Relaxed structures from a DFT study of As on Ge's site at the 90° Shockley partial in Ge (Fd-3m)

They can include metastable forms and reference structures, such as a clean host or a free molecule. Learned potentials proposed many of the starting structures, and made any amorphous part.

The defect in the dipole's cell (AsGe575, charge -1), relaxed in r2SCAN:
576
Lattice="19.6666 -19.7399 -0.006 21.9507 19.7399 -0.0039 0 0 16.0607" pbc="T T T"
Ge 17.192 -13.557 0.038
Ge 24.108 -13.553 0.039
Ge 19.501 -12.733 0.032
Ge 26.373 -12.68 0.032
Ge 12.457 -10.286 0.028
Ge 19.466 -10.272 -0.006
Ge 14.795 -9.449 -0.005
Ge 10.129 -6.044 0.048
Ge 32.097 3.522 0.043
Ge 32.083 6.041 0.032
Ge 34.413 6.95 0.038
Ge 27.413 9.449 0.003
Ge 22.743 10.284 -0.004
Ge 29.753 10.284 0.029
Ge 15.835 12.705 0.021
Ge 22.71 12.746 0.031
Ge 18.106 13.567 0.027
Ge 25.023 13.567 0.043
Ge 21.939 -16.854 0.089
Ge 17.295 -16.018 0.072
Ge 7.798 -6.95 0.052
Ge 10.117 -3.52 0.071
Ge 33.231 -3.007 0.059
Ge 5.278 -2.87 0.107
Ge 39.676 -0.411 0.139
Ge 36.943 2.876 0.077
Ge 9.037 3.032 0.117
Ge 4.54 3.732 0.096
Ge 18.013 16.017 0.07
Ge 24.922 16.028 0.082
Ge 20.283 16.863 0.079
Ge 2.592 0.424 0.181
Ge 37.342 0.421 0.172
Ge 32.814 -0.617 0.342
Ge 4.944 -0.408 0.257
Ge 9.484 0.653 0.547
Ge 11.857 0.67 1.496
Ge 30.591 -0.578 1.757
Ge 16.44 -0.414 1.773
Ge 18.799 0.414 1.842
Ge 25.752 0.418 1.822
Ge 29.775 -10.215 1.944
Ge 32.083 -7.073 1.942
Ge 27.537 -6.153 1.937
Ge 20.773 -3.7 1.915
Ge 27.623 -3.708 1.906
Ge 13.726 -3.631 1.902
Ge 29.932 -2.959 1.897
Ge 16.128 -2.864 1.9
Ge 23.106 -2.859 1.912
Ge 23.389 -0.407 1.867
Ge 19.093 2.867 1.9
Ge 26.065 2.868 1.918
Ge 12.303 3.052 1.868
Ge 28.467 3.624 1.908
Ge 21.426 3.709 1.915
Ge 14.616 3.759 1.884
Ge 14.675 6.199 1.925
Ge 16.976 7.002 1.948
Ge 10.119 7.109 1.942
Ge 12.431 10.251 1.947
Ge 20.666 -13.56 2.046
Ge 15.999 -12.745 2.04
Ge 22.958 -12.726 2.04
Ge 15.972 -10.273 2.006
Ge 22.921 -10.27 1.998
Ge 18.301 -9.454 1.996
Ge 11.288 -9.429 2.038
Ge 25.211 -9.421 1.989
Ge 18.333 -6.988 1.957
Ge 25.238 -6.974 1.955
Ge 11.302 -6.917 2.042
Ge 20.663 -6.162 1.952
Ge 34.358 -6.236 2.029
Ge 13.66 -6.117 1.959
Ge 28.546 6.112 1.976
Ge 21.539 6.171 1.951
Ge 30.907 6.908 2.031
Ge 23.87 6.997 1.963
Ge 16.997 9.448 1.984
Ge 30.919 9.421 2.036
Ge 23.905 9.462 1.999
Ge 19.289 10.287 1.995
Ge 26.236 10.278 2.011
Ge 19.252 12.742 2.033
Ge 26.212 12.752 2.045
Ge 21.546 13.571 2.044
Ge 18.483 -16.849 2.09
Ge 20.773 -16.017 2.089
Ge 13.677 -13.591 2.052
Ge 6.587 -6.148 2.064
Ge 34.305 -3.809 2.077
Ge 6.508 -3.672 2.102
Ge 36.536 -2.893 2.079
Ge 8.826 -2.769 2.117
Ge 33.396 2.751 2.062
Ge 5.688 2.897 2.115
Ge 35.702 3.676 2.073
Ge 7.909 3.829 2.112
Ge 7.85 6.261 2.051
Ge 21.443 16.028 2.084
Ge 23.734 16.857 2.097
Ge 1.483 -0.417 2.183
Ge 36.249 -0.435 2.185
Ge 40.757 0.427 2.16
Ge 33.906 0.322 2.296
Ge 6.051 0.445 2.291
Ge 8.43 -0.325 2.483
Ge 12.925 -0.31 3.579
As 29.085 0.322 3.69
Ge 15.322 0.426 3.756
Ge 28.627 -7.019 3.943
Ge 30.94 -6.312 3.943
Ge 30.939 -3.913 3.909
Ge 17.276 -3.701 3.915
Ge 24.206 -3.693 3.927
Ge 19.635 -2.876 3.918
Ge 26.526 -2.88 3.915
Ge 12.557 -2.762 3.9
Ge 19.909 -0.42 3.859
Ge 26.719 -0.419 3.893
Ge 22.257 0.427 3.871
Ge 29.593 2.783 3.946
Ge 15.665 2.873 3.884
Ge 22.554 2.881 3.922
Ge 17.983 3.698 3.911
Ge 24.913 3.709 3.927
Ge 11.256 3.938 3.901
Ge 11.26 6.34 3.938
Ge 13.575 7.043 3.937
Ge 19.496 -12.739 4.048
Ge 26.37 -12.685 4.047
Ge 12.449 -10.298 4.043
Ge 19.461 -10.277 4.009
Ge 26.338 -10.252 4
Ge 14.789 -9.457 4.01
Ge 21.771 -9.448 4.001
Ge 28.626 -9.437 3.954
Ge 14.82 -6.971 3.971
Ge 21.8 -6.989 3.965
Ge 17.173 -6.169 3.959
Ge 24.108 -6.15 3.958
Ge 32.064 6.014 4.046
Ge 18.088 6.158 3.95
Ge 25.024 6.174 3.968
Ge 20.399 6.996 3.963
Ge 27.379 6.972 3.98
Ge 13.577 9.462 3.955
Ge 20.432 9.456 3.998
Ge 27.412 9.455 4.015
Ge 15.868 10.273 3.996
Ge 22.744 10.284 4.011
Ge 29.753 10.284 4.043
Ge 15.833 12.707 4.037
Ge 22.711 12.746 4.047
Ge 18.103 13.571 4.045
Ge 21.937 -16.856 4.106
Ge 17.285 -16.025 4.089
Ge 17.185 -13.564 4.053
Ge 24.105 -13.557 4.054
Ge 7.799 -6.95 4.066
Ge 10.13 -6.045 4.062
Ge 10.119 -3.521 4.085
Ge 33.153 -2.982 4.07
Ge 5.278 -2.87 4.123
Ge 36.93 2.868 4.092
Ge 9.038 3.032 4.132
Ge 32.087 3.475 4.054
Ge 4.539 3.73 4.112
Ge 34.401 6.932 4.05
Ge 25.023 13.566 4.058
Ge 18.009 16.022 4.089
Ge 24.922 16.028 4.098
Ge 20.279 16.864 4.098
Ge 32.617 -0.582 4.245
Ge 39.642 -0.413 4.172
Ge 2.59 0.422 4.201
Ge 37.289 0.408 4.209
Ge 4.944 -0.409 4.275
Ge 9.488 0.653 4.561
Ge 11.861 0.671 5.511
Ge 30.324 -0.58 5.609
Ge 16.438 -0.414 5.791
Ge 27.519 -6.186 5.949
Ge 27.58 -3.75 5.928
Ge 20.763 -3.704 5.933
Ge 13.726 -3.631 5.917
Ge 29.872 -2.993 5.877
Ge 16.128 -2.865 5.916
Ge 23.093 -2.863 5.933
Ge 23.326 -0.407 5.898
Ge 18.796 0.413 5.863
Ge 25.654 0.444 5.903
Ge 19.092 2.866 5.916
Ge 26.041 2.884 5.944
Ge 12.305 3.053 5.883
Ge 21.424 3.709 5.934
Ge 14.617 3.759 5.9
Ge 14.676 6.199 5.941
Ge 15.966 -10.28 6.022
Ge 22.914 -10.278 6.014
Ge 29.775 -10.217 5.959
Ge 18.295 -9.459 6.011
Ge 25.203 -9.434 6.004
Ge 32.085 -7.082 5.953
Ge 18.328 -6.993 5.973
Ge 25.221 -6.991 5.97
Ge 20.657 -6.166 5.968
Ge 34.349 -6.217 6.033
Ge 13.66 -6.118 5.974
Ge 28.444 3.647 5.965
Ge 28.535 6.129 5.988
Ge 21.539 6.171 5.968
Ge 30.903 6.905 6.047
Ge 16.977 7.001 5.963
Ge 23.869 6.998 5.98
Ge 10.12 7.108 5.957
Ge 16.997 9.447 5.998
Ge 30.919 9.419 6.05
Ge 23.906 9.463 6.014
Ge 12.432 10.244 5.963
Ge 19.29 10.287 6.01
Ge 26.236 10.279 6.028
Ge 19.251 12.743 6.047
Ge 18.479 -16.852 6.104
Ge 20.769 -16.02 6.104
Ge 13.664 -13.603 6.067
Ge 20.662 -13.564 6.061
Ge 15.989 -12.754 6.054
Ge 22.954 -12.732 6.055
Ge 11.286 -9.43 6.052
Ge 11.302 -6.918 6.057
Ge 6.588 -6.148 6.079
Ge 34.284 -3.779 6.073
Ge 6.51 -3.672 6.117
Ge 36.52 -2.879 6.092
Ge 8.828 -2.769 6.132
Ge 33.368 2.744 6.096
Ge 5.689 2.897 6.13
Ge 35.687 3.66 6.087
Ge 7.909 3.829 6.128
Ge 7.85 6.261 6.066
Ge 26.213 12.752 6.061
Ge 21.546 13.571 6.059
Ge 21.441 16.027 6.099
Ge 23.732 16.856 6.114
Ge 1.477 -0.418 6.202
Ge 36.12 -0.432 6.211
Ge 40.746 0.425 6.178
Ge 33.694 0.276 6.286
Ge 6.056 0.445 6.305
Ge 8.434 -0.325 6.497
Ge 12.925 -0.311 7.595
Ge 29.175 0.334 7.651
Ge 15.322 0.426 7.774
Ge 30.939 -6.303 7.943
Ge 30.935 -3.899 7.899
Ge 17.275 -3.701 7.933
Ge 24.205 -3.692 7.944
Ge 19.633 -2.876 7.939
Ge 26.518 -2.866 7.923
Ge 12.557 -2.762 7.916
Ge 19.897 -0.42 7.889
Ge 26.808 -0.415 7.851
Ge 22.237 0.431 7.913
Ge 29.622 2.769 7.949
Ge 15.665 2.873 7.9
Ge 22.549 2.884 7.944
Ge 17.984 3.697 7.928
Ge 11.256 3.938 7.916
Ge 19.459 -10.278 8.024
Ge 26.339 -10.252 8.015
Ge 14.79 -9.454 8.025
Ge 21.769 -9.449 8.016
Ge 28.628 -9.438 7.971
Ge 14.82 -6.969 7.987
Ge 21.798 -6.989 7.981
Ge 28.628 -7.02 7.957
Ge 17.173 -6.168 7.976
Ge 24.107 -6.15 7.974
Ge 24.907 3.716 7.959
Ge 18.089 6.156 7.965
Ge 25.02 6.18 7.989
Ge 11.26 6.34 7.953
Ge 13.575 7.042 7.953
Ge 20.399 6.995 7.979
Ge 27.376 6.976 8.002
Ge 13.576 9.461 7.971
Ge 20.433 9.456 8.013
Ge 27.411 9.458 8.034
Ge 15.865 10.278 8.005
Ge 22.745 10.283 8.026
Ge 15.828 12.715 8.041
Ge 21.939 -16.856 8.119
Ge 17.282 -16.026 8.102
Ge 17.181 -13.564 8.067
Ge 24.106 -13.557 8.069
Ge 19.493 -12.74 8.062
Ge 26.371 -12.685 8.062
Ge 12.451 -10.291 8.059
Ge 7.8 -6.951 8.081
Ge 10.131 -6.044 8.077
Ge 10.12 -3.52 8.1
Ge 33.16 -3.001 8.105
Ge 5.28 -2.87 8.137
Ge 36.925 2.87 8.106
Ge 9.038 3.032 8.147
Ge 32.08 3.508 8.073
Ge 4.54 3.73 8.126
Ge 32.071 6.033 8.067
Ge 34.403 6.943 8.066
Ge 29.753 10.284 8.058
Ge 22.713 12.744 8.061
Ge 18.1 13.573 8.057
Ge 25.025 13.565 8.073
Ge 17.999 16.025 8.098
Ge 24.925 16.027 8.112
Ge 20.271 16.865 8.11
Ge 39.61 -0.414 8.178
Ge 2.598 0.424 8.21
Ge 37.241 0.406 8.21
Ge 4.949 -0.409 8.287
Ge 32.678 -0.618 8.449
Ge 9.489 0.654 8.576
Ge 30.334 -0.64 9.544
Ge 11.86 0.671 9.526
Ge 16.435 -0.414 9.812
Ge 27.589 -3.737 9.932
Ge 13.726 -3.63 9.934
Ge 29.902 -3.026 9.9
Ge 16.127 -2.864 9.934
Ge 23.1 -2.858 9.95
Ge 23.374 -0.404 9.907
Ge 18.791 0.415 9.889
Ge 25.727 0.427 9.88
Ge 19.091 2.867 9.936
Ge 12.304 3.053 9.899
Ge 14.616 3.759 9.916
Ge 15.969 -10.275 10.037
Ge 22.917 -10.274 10.029
Ge 29.775 -10.217 9.975
Ge 18.298 -9.456 10.027
Ge 25.207 -9.429 10.019
Ge 32.081 -7.072 9.963
Ge 18.331 -6.99 9.989
Ge 25.228 -6.984 9.984
Ge 20.66 -6.163 9.985
Ge 27.528 -6.176 9.962
Ge 13.66 -6.116 9.99
Ge 20.769 -3.701 9.951
Ge 26.064 2.875 9.954
Ge 28.469 3.641 9.963
Ge 21.423 3.711 9.955
Ge 28.54 6.124 10.004
Ge 14.675 6.2 9.957
Ge 21.538 6.173 9.986
Ge 16.976 7.002 9.974
Ge 23.868 7 10.001
Ge 10.12 7.108 9.973
Ge 16.997 9.447 10.006
Ge 23.905 9.464 10.032
Ge 12.43 10.251 9.975
Ge 19.29 10.287 10.023
Ge 26.236 10.28 10.046
Ge 18.481 -16.849 10.115
Ge 20.772 -16.018 10.116
Ge 13.668 -13.592 10.083
Ge 20.664 -13.561 10.075
Ge 15.994 -12.748 10.07
Ge 22.956 -12.729 10.07
Ge 11.287 -9.427 10.068
Ge 11.302 -6.916 10.073
Ge 34.356 -6.235 10.052
Ge 6.588 -6.148 10.094
Ge 34.295 -3.804 10.099
Ge 6.511 -3.672 10.131
Ge 36.523 -2.885 10.112
Ge 8.828 -2.769 10.147
Ge 33.377 2.768 10.116
Ge 5.689 2.897 10.145
Ge 35.697 3.673 10.104
Ge 7.909 3.83 10.143
Ge 7.85 6.261 10.081
Ge 30.904 6.914 10.065
Ge 30.919 9.424 10.067
Ge 19.252 12.742 10.058
Ge 26.213 12.753 10.077
Ge 21.546 13.571 10.071
Ge 21.443 16.027 10.108
Ge 23.734 16.856 10.124
Ge 1.48 -0.418 10.202
Ge 40.751 0.427 10.17
Ge 36.156 -0.432 10.257
Ge 6.058 0.445 10.319
Ge 33.762 0.317 10.412
Ge 8.435 -0.324 10.512
Ge 12.921 -0.31 11.612
Ge 29.308 0.308 11.685
Ge 26.895 -0.41 11.842
Ge 15.316 0.427 11.791
Ge 30.954 -3.9 11.936
Ge 17.278 -3.699 11.948
Ge 26.546 -2.856 11.939
Ge 12.556 -2.761 11.931
Ge 19.92 -0.418 11.901
Ge 22.274 0.427 11.922
Ge 15.663 2.874 11.916
Ge 17.981 3.701 11.944
Ge 11.255 3.938 11.932
Ge 19.465 -10.273 12.039
Ge 26.341 -10.248 12.031
Ge 14.793 -9.45 12.041
Ge 21.775 -9.443 12.032
Ge 28.63 -9.431 11.986
Ge 14.823 -6.965 12.003
Ge 21.807 -6.983 11.996
Ge 28.633 -7.011 11.974
Ge 30.947 -6.303 11.966
Ge 17.176 -6.165 11.992
Ge 24.117 -6.142 11.988
Ge 24.226 -3.683 11.956
Ge 19.637 -2.873 11.954
Ge 29.651 2.766 11.952
Ge 22.561 2.882 11.958
Ge 24.922 3.707 11.969
Ge 18.086 6.161 11.981
Ge 25.027 6.173 12.002
Ge 11.26 6.34 11.97
Ge 13.573 7.047 11.968
Ge 20.398 6.997 11.995
Ge 27.382 6.971 12.017
Ge 13.574 9.468 11.986
Ge 20.431 9.457 12.028
Ge 27.413 9.455 12.049
Ge 15.87 10.266 12.019
Ge 22.743 10.285 12.042
Ge 21.939 -16.854 12.132
Ge 17.293 -16.018 12.116
Ge 17.189 -13.557 12.082
Ge 24.107 -13.555 12.084
Ge 19.5 -12.734 12.077
Ge 26.373 -12.682 12.077
Ge 12.455 -10.285 12.074
Ge 7.799 -6.949 12.097
Ge 10.13 -6.043 12.093
Ge 10.118 -3.52 12.116
Ge 33.185 -3.012 12.128
Ge 36.94 2.879 12.12
Ge 32.095 3.524 12.094
Ge 4.54 3.732 12.14
Ge 32.079 6.045 12.083
Ge 34.411 6.951 12.084
Ge 29.753 10.287 12.074
Ge 15.839 12.697 12.055
Ge 22.711 12.746 12.076
Ge 18.106 13.568 12.07
Ge 25.024 13.566 12.089
Ge 18.014 16.02 12.112
Ge 24.924 16.027 12.126
Ge 20.283 16.864 12.121
Ge 5.279 -2.87 12.151
Ge 39.657 -0.412 12.183
Ge 2.595 0.424 12.218
Ge 37.314 0.422 12.218
Ge 9.037 3.032 12.163
Ge 4.947 -0.408 12.298
Ge 32.75 -0.628 12.53
Ge 9.485 0.654 12.593
Ge 11.856 0.671 13.543
Ge 30.406 -0.627 13.652
Ge 16.439 -0.413 13.823
Ge 13.726 -3.629 13.948
Ge 29.927 -3.012 13.935
Ge 16.127 -2.863 13.948
Ge 23.423 -0.404 13.916
Ge 18.797 0.416 13.895
Ge 25.799 0.415 13.892
Ge 19.093 2.869 13.947
Ge 12.303 3.052 13.914
Ge 14.615 3.761 13.931
Ge 22.922 -10.27 14.044
Ge 29.775 -10.213 13.992
Ge 18.303 -9.451 14.042
Ge 25.212 -9.423 14.035
Ge 32.083 -7.069 13.989
Ge 18.336 -6.986 14.004
Ge 25.236 -6.977 14
Ge 20.666 -6.159 13.999
Ge 27.536 -6.165 13.981
Ge 13.66 -6.115 14.005
Ge 20.779 -3.697 13.963
Ge 27.609 -3.723 13.954
Ge 23.114 -2.854 13.961
Ge 26.083 2.868 13.965
Ge 28.488 3.626 13.974
Ge 21.426 3.71 13.965
Ge 28.549 6.113 14.017
Ge 14.674 6.201 13.971
Ge 21.539 6.172 13.999
Ge 16.975 7.003 13.993
Ge 23.87 6.997 14.012
Ge 10.119 7.111 13.989
Ge 16.997 9.448 14.027
Ge 23.905 9.463 14.046
Ge 12.43 10.254 13.994
Ge 19.29 10.287 14.039
Ge 18.486 -16.847 14.132
Ge 20.775 -16.015 14.132
Ge 13.68 -13.582 14.098
Ge 20.667 -13.558 14.091
Ge 16.003 -12.741 14.085
Ge 22.959 -12.726 14.085
Ge 15.975 -10.269 14.052
Ge 11.288 -9.425 14.084
Ge 11.302 -6.915 14.088
Ge 34.367 -6.254 14.062
Ge 6.587 -6.148 14.11
Ge 34.321 -3.832 14.109
Ge 6.508 -3.672 14.147
Ge 36.54 -2.891 14.121
Ge 33.402 2.779 14.127
Ge 35.713 3.686 14.119
Ge 7.85 6.263 14.097
Ge 30.907 6.917 14.081
Ge 30.92 9.426 14.082
Ge 26.236 10.277 14.06
Ge 19.253 12.741 14.075
Ge 26.212 12.751 14.093
Ge 21.547 13.571 14.088
Ge 21.445 16.027 14.126
Ge 23.735 16.857 14.14
Ge 8.825 -2.769 14.162
Ge 1.492 -0.417 14.218
Ge 36.242 -0.429 14.243
Ge 40.77 0.431 14.188
Ge 5.687 2.898 14.16
Ge 7.908 3.83 14.158
Ge 6.051 0.445 14.334
Ge 33.898 0.35 14.41
Ge 8.429 -0.325 14.527
Ge 12.922 -0.31 15.626
Ge 29.386 0.278 15.821
Ge 15.318 0.427 15.802
Ge 12.555 -2.762 15.947
Ge 19.924 -0.418 15.905
Ge 26.946 -0.408 15.886
Ge 22.28 0.425 15.918
Ge 15.664 2.874 15.929
Ge 11.254 3.938 15.946
Ge 26.344 -10.244 16.047
Ge 21.777 -9.442 16.047
Ge 28.632 -9.423 16.002
Ge 14.824 -6.965 16.017
Ge 21.81 -6.981 16.011
Ge 28.639 -7.001 15.993
Ge 30.951 -6.28 15.99
Ge 17.177 -6.164 16.005
Ge 24.12 -6.139 16.004
Ge 30.981 -3.871 15.972
Ge 17.28 -3.698 15.96
Ge 24.231 -3.681 15.971
Ge 19.64 -2.873 15.964
Ge 26.55 -2.847 15.957
Ge 29.66 2.751 15.97
Ge 22.562 2.88 15.967
Ge 17.982 3.7 15.957
Ge 24.923 3.703 15.972
Ge 18.087 6.159 15.996
Ge 25.028 6.17 16.014
Ge 11.259 6.34 15.984
Ge 13.574 7.045 15.983
Ge 20.398 6.997 16.009
Ge 27.385 6.962 16.028
Ge 13.576 9.465 16.002
Ge 20.431 9.457 16.044
Ge 15.868 10.272 16.04
